Relaxed structures from a DFT study of interstitial O at the C core of the Frank partial of vacancy type in SiC (P63mc)

They can include metastable forms and reference structures, such as a clean host or a free molecule. Learned potentials proposed many of the starting structures, and made any amorphous part.

The defect in the dipole's cell (C360OSi360, charge +1, net moment 1 μB), relaxed in r2SCAN:
721
Lattice="15.9459 -19.0004 0.0069 16.0182 19.0004 0.1043 0 0 12.3107" pbc="T T T"
C 17.709 -11.626 0.035
C 15.935 -9.071 0.035
C 14.203 -6.492 0.039
C 10.718 -3.724 0.042
Si 5.344 2.979 0.039
C 5.351 4.913 0.049
Si 21.258 -10.873 0.061
C 21.251 -8.989 0.061
Si 19.472 -8.428 0.055
Si 24.797 -8.04 0.067
C 19.484 -6.542 0.069
Si 15.989 -5.929 0.058
Si 21.239 -5.862 0.074
C 16.041 -4.06 0.084
C 21.258 -3.997 0.09
Si 17.804 -3.436 0.096
Si 12.562 -3.344 0.076
C 17.882 -1.563 0.129
C 12.693 -1.519 0.14
Si 16.143 -0.934 0.126
Si 21.365 -0.912 0.143
Si 14.38 1.547 0.146
C 8.964 2.848 0.109
C 14.285 3.406 0.126
C 19.489 3.423 0.143
Si 10.718 3.734 0.121
Si 21.243 3.991 0.142
Si 16.025 4.055 0.129
C 10.677 5.595 0.101
Si 7.105 5.752 0.077
C 16.003 5.929 0.111
C 21.27 5.852 0.107
Si 12.448 6.369 0.105
Si 17.763 6.57 0.11
C 7.12 7.657 0.07
C 12.463 8.248 0.091
C 17.763 8.464 0.093
Si 10.655 8.678 0.083
Si 15.985 9.076 0.09
C 10.661 10.56 0.067
Si 10.979 -0.884 0.17
C 11.02 0.903 0.216
C 16.121 0.93 0.152
Si 19.543 1.553 0.204
C 21.278 0.918 0.293
Si 9.197 0.998 0.301
Si 6.327 0.261 1.297
C 8.006 -3.32 1.404
C 4.468 -0.344 1.423
C 25.254 0.463 1.352
C 16.757 -16.745 1.516
C 13.222 -14.036 1.519
Si 15.018 -13.483 1.536
C 9.726 -11.102 1.524
Si 13.281 -10.824 1.545
C 7.943 -8.396 1.509
Si 11.52 -8.157 1.539
C 11.532 -6.277 1.547
C 6.169 -5.675 1.493
Si 7.976 -5.232 1.472
C 2.622 -2.896 1.476
Si 4.447 -2.298 1.466
Si 24.23 -1.103 1.541
Si 0.753 0.331 1.486
Si 27.176 0.532 1.494
C 6.324 2.306 1.533
Si 2.631 2.896 1.53
C 18.598 -14.185 1.559
Si 20.385 -13.491 1.588
C 15.035 -11.567 1.556
C 20.39 -11.57 1.596
Si 18.599 -10.984 1.58
C 18.596 -9.088 1.588
C 13.267 -8.933 1.556
C 23.923 -8.746 1.606
Si 16.829 -8.453 1.579
Si 22.118 -8.3 1.603
C 16.848 -6.565 1.596
C 22.12 -6.433 1.612
Si 18.615 -5.933 1.609
Si 13.352 -5.839 1.577
Si 23.867 -5.709 1.603
C 18.654 -4.062 1.63
C 13.415 -3.992 1.606
C 23.847 -3.889 1.599
Si 15.199 -3.42 1.625
Si 20.403 -3.402 1.636
Si 9.834 -3.021 1.582
Si 25.499 -2.976 1.597
C 29.105 -2.934 1.58
C 30.871 -0.304 1.575
C 27.354 2.522 1.578
Si 29.172 3.029 1.599
Si 8.031 3.304 1.633
Si 23.87 3.8 1.581
C 8.02 5.214 1.622
C 23.926 5.646 1.594
C 13.366 5.838 1.647
Si 25.747 6 1.611
Si 9.77 6.093 1.636
Si 15.12 6.535 1.648
Si 20.409 6.507 1.643
C 9.792 7.977 1.624
Si 7.978 8.376 1.609
C 15.119 8.422 1.632
C 20.413 8.391 1.627
Si 23.989 8.714 1.615
Si 13.325 8.939 1.627
Si 18.65 9.077 1.629
C 13.317 10.839 1.611
C 18.639 10.978 1.616
Si 11.508 11.296 1.605
Si 22.202 11.409 1.613
Si 16.854 11.633 1.611
C 11.495 13.212 1.594
C 16.84 13.558 1.596
Si 13.214 14.087 1.59
Si 18.634 14.176 1.597
Si 14.961 16.757 1.579
C 15.3 -1.557 1.66
C 20.499 -1.542 1.673
C 9.971 -1.193 1.744
Si 13.578 -0.919 1.666
Si 18.742 -0.936 1.673
C 13.579 0.923 1.693
C 18.7 0.929 1.727
Si 11.84 1.502 1.718
Si 16.963 1.562 1.693
C 11.675 3.316 1.662
C 16.892 3.439 1.671
C 22.085 3.361 1.686
Si 13.407 3.987 1.663
Si 18.637 4.056 1.677
C 18.635 5.933 1.652
Si 22.165 1.516 1.873
C 8.78 -0.082 1.967
C 7.309 -0.564 2.614
Si 24.471 1.276 2.836
Si 7.198 -2.515 2.905
C 14.024 -16.689 3.032
Si 8.853 -7.862 3.043
C 8.847 -5.965 3.017
Si 5.317 -4.946 3.027
C 5.357 -2.997 3.001
C 1.717 -0.316 3.01
Si 3.569 0.32 2.999
Si 15.851 -16.089 3.052
C 15.898 -14.166 3.074
Si 17.695 -13.542 3.094
Si 12.372 -13.297 3.059
C 17.708 -11.627 3.112
C 12.378 -11.385 3.079
Si 15.935 -10.964 3.1
Si 21.259 -10.872 3.135
Si 10.634 -10.575 3.066
C 15.935 -9.071 3.112
C 21.252 -8.988 3.138
C 10.602 -8.685 3.072
Si 14.181 -8.369 3.101
Si 19.473 -8.427 3.132
Si 24.797 -8.04 3.145
C 14.204 -6.493 3.116
C 19.483 -6.542 3.147
C 24.801 -6.169 3.142
Si 15.99 -5.93 3.136
Si 10.678 -5.586 3.08
Si 26.521 -5.269 3.14
C 10.738 -3.727 3.106
Si 12.578 -3.347 3.146
Si 22.994 -3.315 3.137
C 26.494 -3.339 3.134
Si 28.154 -2.333 3.114
C 23.158 -1.418 3.11
C 28.049 -0.269 3.059
Si 29.942 0.358 3.104
C 3.574 2.249 3.057
Si 5.391 2.921 3.084
C 24.689 3.094 3.1
Si 26.533 3.325 3.125
C 5.37 4.881 3.111
C 26.593 5.247 3.147
Si 7.109 5.752 3.15
Si 23.067 6.327 3.144
C 7.12 7.657 3.146
C 10.661 10.561 3.145
Si 14.172 11.552 3.147
C 14.147 13.495 3.132
C 19.532 13.512 3.136
Si 15.927 14.191 3.132
C 15.902 16.121 3.119
Si 17.724 16.759 3.12
Si 21.238 -5.862 3.152
C 16.043 -4.061 3.162
C 21.257 -3.997 3.168
Si 17.806 -3.437 3.174
C 17.891 -1.565 3.207
C 12.749 -1.525 3.204
Si 11.057 -0.877 3.222
Si 16.156 -0.936 3.203
Si 21.362 -0.912 3.221
C 16.144 0.928 3.229
Si 14.415 1.549 3.222
C 8.992 2.851 3.188
C 14.294 3.408 3.205
C 19.486 3.423 3.221
Si 10.739 3.742 3.198
Si 21.242 3.99 3.22
Si 16.031 4.057 3.207
C 10.684 5.6 3.179
C 16.007 5.931 3.19
C 21.269 5.852 3.184
Si 12.455 6.373 3.183
Si 17.766 6.572 3.188
C 23.071 8.202 3.153
C 12.465 8.251 3.169
C 17.765 8.466 3.171
Si 10.656 8.68 3.16
Si 21.317 8.954 3.162
Si 15.987 9.079 3.168
C 21.303 10.848 3.154
C 15.973 10.983 3.153
Si 19.537 11.588 3.151
C 11.093 0.914 3.279
Si 19.537 1.552 3.282
C 21.273 0.917 3.37
Si 9.281 1.01 3.373
Si 6.413 0.249 4.372
C 25.254 0.463 4.429
Si 7.992 -5.247 4.535
C 8.045 -3.355 4.47
Si 4.471 -2.293 4.532
C 4.533 -0.345 4.512
Si 0.778 0.333 4.547
C 16.767 -16.744 4.584
C 18.603 -14.187 4.627
C 13.222 -14.035 4.596
Si 15.019 -13.483 4.613
Si 20.39 -13.496 4.648
C 15.035 -11.566 4.634
C 9.726 -11.101 4.602
Si 13.282 -10.824 4.622
C 13.267 -8.933 4.634
C 7.946 -8.39 4.584
Si 11.519 -8.157 4.615
C 11.531 -6.277 4.623
C 6.177 -5.67 4.571
Si 9.873 -3.027 4.64
C 2.639 -2.89 4.554
Si 24.229 -1.103 4.618
C 30.886 -0.302 4.644
Si 27.176 0.532 4.571
C 6.355 2.297 4.623
Si 2.643 2.894 4.592
C 20.392 -11.573 4.665
Si 18.6 -10.985 4.654
C 18.596 -9.089 4.665
C 23.923 -8.746 4.683
Si 16.829 -8.453 4.657
Si 22.118 -8.3 4.68
C 16.848 -6.565 4.675
C 22.119 -6.433 4.689
Si 18.614 -5.933 4.688
Si 13.352 -5.84 4.655
Si 23.867 -5.709 4.681
C 18.652 -4.062 4.71
C 13.417 -3.994 4.686
C 23.846 -3.889 4.677
Si 15.203 -3.422 4.705
Si 20.402 -3.402 4.715
Si 25.498 -2.976 4.674
C 29.11 -2.932 4.657
C 15.317 -1.56 4.74
Si 13.602 -0.922 4.744
C 27.354 2.522 4.655
Si 29.173 3.029 4.675
Si 8.044 3.316 4.702
C 11.688 3.323 4.744
Si 23.869 3.8 4.658
Si 13.417 3.993 4.744
C 8.022 5.22 4.695
C 23.926 5.647 4.672
C 13.371 5.842 4.725
C 18.635 5.933 4.731
Si 25.746 6.001 4.688
Si 9.773 6.097 4.712
Si 15.123 6.537 4.726
Si 20.409 6.508 4.721
C 9.793 7.979 4.701
Si 7.978 8.377 4.685
C 15.121 8.424 4.71
C 20.413 8.392 4.704
Si 23.991 8.717 4.691
Si 13.326 8.94 4.705
Si 18.651 9.079 4.706
C 13.318 10.841 4.688
C 18.642 10.981 4.693
Si 11.509 11.297 4.682
Si 22.205 11.413 4.689
Si 16.856 11.636 4.689
C 11.496 13.213 4.672
C 16.846 13.562 4.674
Si 13.216 14.088 4.667
Si 18.642 14.182 4.671
Si 14.968 16.759 4.654
C 20.498 -1.542 4.753
C 10.093 -1.205 4.772
Si 18.74 -0.936 4.755
C 13.623 0.92 4.765
C 18.698 0.928 4.811
Si 11.903 1.514 4.779
Si 16.962 1.561 4.78
C 16.89 3.438 4.753
C 22.085 3.361 4.763
Si 18.636 4.055 4.756
Si 22.163 1.516 4.95
C 8.945 -0.115 4.952
C 7.595 -0.631 5.586
Si 24.472 1.275 5.914
Si 7.235 -2.559 5.951
C 14.028 -16.688 6.106
Si 15.857 -16.09 6.123
C 15.902 -14.166 6.149
Si 12.373 -13.298 6.137
Si 10.635 -10.576 6.144
C 10.603 -8.684 6.15
Si 8.855 -7.867 6.121
C 8.85 -5.965 6.097
Si 5.324 -4.94 6.101
C 5.381 -2.972 6.078
C 1.717 -0.312 6.078
C 28.053 -0.269 6.133
Si 3.558 0.334 6.067
C 3.568 2.26 6.125
Si 5.37 2.959 6.149
Si 17.699 -13.544 6.167
C 17.71 -11.628 6.187
C 12.379 -11.385 6.157
Si 15.937 -10.965 6.177
Si 21.259 -10.874 6.21
C 15.935 -9.071 6.19
C 21.251 -8.989 6.214
Si 14.18 -8.368 6.179
Si 19.472 -8.428 6.209
Si 24.797 -8.04 6.222
C 14.202 -6.492 6.197
C 19.483 -6.542 6.225
C 24.801 -6.169 6.219
Si 15.989 -5.93 6.216
Si 21.238 -5.862 6.23
Si 10.684 -5.589 6.159
Si 26.521 -5.269 6.217
C 16.04 -4.061 6.244
C 21.257 -3.997 6.247
C 10.736 -3.73 6.189
Si 12.583 -3.349 6.228
Si 22.994 -3.315 6.215
C 26.494 -3.339 6.211
Si 28.155 -2.333 6.189
C 23.158 -1.418 6.188
Si 29.948 0.359 6.175
C 24.689 3.094 6.177
Si 26.534 3.325 6.202
C 5.364 4.902 6.177
C 26.593 5.247 6.225
Si 7.107 5.757 6.223
Si 23.068 6.327 6.221
C 7.121 7.66 6.222
C 23.072 8.203 6.229
C 12.465 8.252 6.246
C 17.764 8.465 6.248
Si 10.656 8.68 6.238
Si 21.317 8.952 6.238
Si 15.987 9.079 6.246
C 10.661 10.561 6.223
C 21.304 10.847 6.229
C 15.973 10.985 6.23
Si 14.172 11.552 6.224
Si 19.539 11.59 6.228
C 14.149 13.496 6.209
C 19.54 13.52 6.215
Si 15.929 14.193 6.209
C 15.908 16.124 6.196
Si 17.731 16.763 6.192
Si 17.804 -3.436 6.255
C 17.887 -1.565 6.291
C 12.773 -1.531 6.286
Si 11.091 -0.878 6.287
Si 16.15 -0.937 6.292
Si 21.362 -0.912 6.3
C 11.177 0.915 6.324
C 16.134 0.928 6.322
Si 9.405 1.087 6.341
Si 14.399 1.546 6.322
C 8.995 2.878 6.259
C 14.288 3.406 6.292
C 19.487 3.423 6.3
Si 10.746 3.754 6.279
Si 21.242 3.99 6.297
Si 16.028 4.055 6.29
C 10.686 5.606 6.258
C 16.005 5.929 6.269
C 21.269 5.852 6.262
Si 12.456 6.375 6.261
Si 17.765 6.571 6.266
C 21.274 0.917 6.449
Si 19.538 1.552 6.362
C 7.56 -0.262 7.024
C 25.256 0.462 7.506
C 6.175 -5.679 7.648
Si 7.995 -5.286 7.624
C 8.027 -3.343 7.573
C 2.645 -2.881 7.632
Si 4.473 -2.262 7.607
C 4.43 -0.301 7.627
Si 0.766 0.334 7.62
Si 27.178 0.532 7.647
C 16.764 -16.744 7.66
C 18.603 -14.185 7.706
C 13.224 -14.036 7.673
Si 15.021 -13.484 7.69
Si 20.388 -13.49 7.728
C 15.037 -11.567 7.711
C 20.393 -11.571 7.743
C 9.727 -11.101 7.68
Si 18.6 -10.985 7.731
Si 13.282 -10.824 7.7
C 18.596 -9.089 7.743
C 13.267 -8.933 7.712
Si 16.829 -8.453 7.735
C 7.946 -8.393 7.662
Si 11.519 -8.157 7.695
C 11.529 -6.275 7.705
Si 13.351 -5.839 7.737
Si 9.866 -3.023 7.715
C 29.108 -2.933 7.733
Si 24.23 -1.103 7.696
C 30.88 -0.302 7.718
C 6.253 2.429 7.728
C 27.356 2.522 7.732
Si 2.638 2.897 7.671
Si 23.87 3.8 7.736
C 23.926 5.647 7.749
C 11.496 13.213 7.749
Si 13.215 14.088 7.744
Si 18.641 14.187 7.745
Si 14.966 16.758 7.729
C 23.923 -8.746 7.761
Si 22.117 -8.301 7.757
C 16.848 -6.566 7.754
C 22.119 -6.434 7.766
Si 18.614 -5.934 7.766
Si 23.867 -5.71 7.758
C 18.653 -4.062 7.789
C 13.411 -3.991 7.773
C 23.847 -3.889 7.754
Si 15.197 -3.42 7.788
Si 20.402 -3.402 7.793
Si 25.499 -2.976 7.751
C 15.298 -1.557 7.832
C 20.498 -1.542 7.832
C 10.02 -1.192 7.79
Si 13.575 -0.922 7.841
Si 18.74 -0.936 7.836
C 8.854 -0.061 7.774
Si 6.134 0.522 7.813
Si 29.175 3.029 7.751
Si 8.014 3.319 7.787
C 11.666 3.31 7.835
C 16.891 3.438 7.832
C 22.086 3.361 7.841
Si 13.402 3.983 7.828
Si 18.636 4.055 7.835
C 8.014 5.221 7.772
C 13.363 5.835 7.805
C 18.635 5.932 7.808
Si 25.747 6 7.766
Si 9.767 6.095 7.791
Si 15.118 6.533 7.804
Si 20.409 6.507 7.798
C 9.792 7.978 7.779
Si 7.977 8.377 7.764
C 15.118 8.421 7.787
C 20.413 8.392 7.781
Si 23.991 8.714 7.769
Si 13.324 8.938 7.783
Si 18.65 9.076 7.783
C 13.317 10.839 7.766
C 18.641 10.98 7.768
Si 11.508 11.297 7.76
Si 22.203 11.399 7.765
Si 16.856 11.636 7.766
C 16.846 13.564 7.751
C 13.577 0.92 7.874
C 18.698 0.929 7.891
Si 11.833 1.494 7.899
Si 16.961 1.562 7.864
Si 22.165 1.516 8.027
Si 24.474 1.275 8.991
Si 7.165 -2.906 9.124
C 14.027 -16.689 9.184
Si 15.854 -16.09 9.203
C 15.902 -14.167 9.227
Si 17.698 -13.543 9.247
Si 12.374 -13.298 9.214
C 12.379 -11.385 9.235
Si 10.635 -10.577 9.222
C 10.603 -8.686 9.228
Si 8.854 -7.874 9.204
C 8.843 -5.972 9.187
Si 10.676 -5.586 9.241
Si 5.302 -5.004 9.189
C 5.34 -2.975 9.171
C 1.668 -0.316 9.168
C 28.051 -0.27 9.21
Si 3.471 0.336 9.184
C 3.541 2.267 9.223
C 17.711 -11.627 9.266
Si 15.937 -10.965 9.255
Si 21.258 -10.874 9.291
C 15.935 -9.071 9.268
C 21.251 -8.989 9.292
Si 14.18 -8.369 9.257
Si 19.472 -8.428 9.287
Si 24.797 -8.041 9.3
C 14.202 -6.492 9.275
C 19.484 -6.542 9.302
C 24.8 -6.17 9.297
Si 15.989 -5.93 9.294
Si 21.239 -5.863 9.308
Si 26.521 -5.269 9.294
C 16.04 -4.061 9.323
C 21.258 -3.997 9.324
C 10.716 -3.718 9.271
Si 17.803 -3.436 9.333
Si 12.562 -3.343 9.309
Si 22.995 -3.315 9.292
C 26.494 -3.34 9.288
Si 28.154 -2.334 9.266
C 23.16 -1.419 9.266
O 6.637 0.066 9.293
Si 29.944 0.358 9.253
C 8.918 2.816 9.337
Si 5.333 3.01 9.275
C 24.69 3.094 9.254
Si 26.535 3.324 9.279
C 5.349 4.928 9.281
C 26.594 5.247 9.302
C 10.667 5.587 9.335
Si 7.106 5.757 9.309
C 16.003 5.929 9.346
C 21.27 5.852 9.339
Si 23.068 6.326 9.299
Si 12.444 6.365 9.339
Si 17.764 6.57 9.344
C 7.12 7.659 9.303
C 12.461 8.246 9.324
C 23.072 8.202 9.307
C 17.764 8.465 9.325
Si 10.654 8.678 9.316
Si 21.316 8.949 9.317
Si 15.986 9.077 9.323
C 10.66 10.56 9.3
C 21.301 10.845 9.307
C 15.972 10.983 9.306
Si 14.17 11.551 9.302
Si 19.532 11.577 9.307
C 14.146 13.494 9.286
C 19.521 13.51 9.293
Si 15.924 14.19 9.286
C 15.898 16.119 9.272
Si 17.715 16.759 9.273
C 17.883 -1.564 9.37
C 12.683 -1.516 9.369
Si 10.964 -0.888 9.384
Si 16.145 -0.935 9.371
Si 21.364 -0.912 9.377
Si 9.076 0.922 9.435
C 10.947 0.895 9.421
C 16.127 0.93 9.401
Si 14.389 1.546 9.402
Si 19.541 1.553 9.439
C 14.287 3.405 9.369
C 19.488 3.423 9.377
Si 10.696 3.72 9.358
Si 21.243 3.991 9.375
Si 16.026 4.055 9.367
C 21.277 0.918 9.527
C 25.256 0.462 10.584
C 16.753 -16.745 10.746
C 7.945 -8.395 10.743
C 6.166 -5.69 10.734
Si 7.984 -5.297 10.727
C 8.005 -3.375 10.683
C 2.615 -2.897 10.71
Si 4.424 -2.28 10.73
C 4.344 -0.328 10.737
Si 0.743 0.332 10.713
Si 27.178 0.531 10.725
C 18.597 -14.181 10.791
C 13.224 -14.037 10.751
Si 15.02 -13.484 10.768
Si 20.379 -13.477 10.823
C 15.036 -11.567 10.789
C 20.389 -11.563 10.829
C 9.726 -11.102 10.758
Si 18.597 -10.981 10.812
Si 13.282 -10.824 10.778
C 18.595 -9.087 10.821
C 13.266 -8.933 10.789
C 23.923 -8.747 10.839
Si 16.829 -8.452 10.813
Si 22.118 -8.301 10.835
Si 11.518 -8.156 10.773
C 16.849 -6.566 10.83
C 22.12 -6.435 10.844
C 11.526 -6.273 10.782
Si 18.615 -5.934 10.843
Si 13.349 -5.837 10.813
Si 23.867 -5.71 10.836
C 13.406 -3.988 10.845
C 23.847 -3.89 10.832
Si 9.84 -3.037 10.818
Si 25.499 -2.977 10.829
C 29.105 -2.935 10.811
Si 24.231 -1.103 10.773
C 30.867 -0.305 10.802
Si 6.082 0.4 10.769
C 6.248 2.366 10.83
C 27.356 2.521 10.81
Si 2.623 2.901 10.765
Si 29.175 3.028 10.83
Si 23.871 3.8 10.813
C 23.926 5.647 10.827
Si 25.747 6 10.844
Si 7.977 8.376 10.843
Si 23.99 8.713 10.849
C 13.316 10.838 10.843
C 18.638 10.977 10.848
Si 11.507 11.296 10.837
Si 16.852 11.632 10.844
C 11.495 13.212 10.827
C 16.838 13.557 10.829
Si 13.213 14.086 10.822
Si 18.628 14.177 10.834
Si 14.96 16.756 10.809
C 18.654 -4.062 10.865
Si 15.191 -3.418 10.862
Si 20.403 -3.402 10.87
C 15.276 -1.554 10.9
C 20.499 -1.542 10.908
Si 13.545 -0.92 10.908
Si 18.742 -0.935 10.911
C 13.532 0.922 10.928
Si 11.771 1.483 10.948
Si 16.963 1.563 10.936
Si 8.001 3.294 10.873
C 11.654 3.302 10.897
C 16.893 3.439 10.907
C 22.087 3.362 10.918
Si 13.392 3.979 10.898
Si 18.637 4.056 10.911
C 8.011 5.209 10.855
C 13.358 5.832 10.88
C 18.635 5.933 10.886
Si 9.763 6.089 10.87
Si 15.115 6.532 10.88
Si 20.409 6.507 10.876
C 9.791 7.975 10.857
C 15.117 8.42 10.864
C 20.413 8.391 10.859
Si 13.322 8.936 10.86
Si 18.649 9.074 10.861
Si 22.198 11.394 10.85
C 9.926 -1.207 10.969
C 18.7 0.929 10.966
Si 22.167 1.516 11.104
C 8.714 -0.093 11.162
C 7.243 -0.566 11.823
Si 24.474 1.275 12.068
C 5.334 -3.004 12.24
Si 7.156 -2.498 12.157
C 14.023 -16.69 12.265
Si 15.85 -16.09 12.287
C 15.899 -14.166 12.308
Si 17.694 -13.542 12.33
Si 12.373 -13.298 12.292
C 12.379 -11.385 12.312
Si 15.935 -10.964 12.333
Si 10.634 -10.577 12.3
C 10.602 -8.685 12.306
Si 14.18 -8.368 12.334
Si 8.852 -7.871 12.285
C 8.844 -5.972 12.27
Si 10.676 -5.588 12.322
Si 5.306 -4.953 12.268
Si 28.153 -2.335 12.346
C 23.16 -1.419 12.343
C 1.656 -0.319 12.258
C 28.049 -0.27 12.291
Si 3.464 0.325 12.269
Si 29.939 0.358 12.337
C 3.537 2.26 12.305
C 24.69 3.094 12.332
C 24.8 -6.17 12.375
Si 26.521 -5.27 12.372
Si 22.995 -3.315 12.369
C 26.493 -3.34 12.367
Si 26.534 3.324 12.357
C 26.593 5.246 12.38
Si 23.068 6.326 12.377
C 23.071 8.201 12.385
Si 21.316 8.95 12.397
C 21.3 10.843 12.389
C 15.971 10.981 12.385
Si 14.17 11.55 12.379
Si 19.533 11.584 12.386
C 14.144 13.492 12.364
C 19.525 13.507 12.37
Si 15.921 14.187 12.366
C 15.892 16.116 12.352
Si 17.704 16.756 12.358
